First-principles data

## aluminum tin fluoride AlSnF7 (Imma)
r²SCAN results
bulk modulus: 38 GPa

## strontium tin nitride Sr3SnN (Pm-3m)
r2SCAN+rVV10 results
remark: the magnetic order is undecided
largest atomic moment: 0.21 μB
magnetisation: 0.03 T
size of the spin polarisation at Fermi level: 36 %
lead of parallel spins over the best other order: 3.7 meV per magnetic atom

## TiNbMn4Sb2 (P4/mmm), (103) surface
r²SCAN results
work function: 3.78 eV

## Ti2MnFeRuCu (Pmm2)
r²SCAN results
computed band gap: 0.00 eV

## vanadium gallium silicide VGaSi2 (C2)
r²SCAN results
remark: the magnetic order is undecided
net moment: 0.04 μB/atom

## lead oxide Pb5O4 (P4/n)
r2SCAN+rVV10 results
volume: 21.3 Å³/atom

## Fe2Co (P-3m1)
r²SCAN results
net moment: 2.44 μB/atom

## Ba4CuN3 (P2/m)
r2SCAN+rVV10 results
net moment: 0.01 μB/atom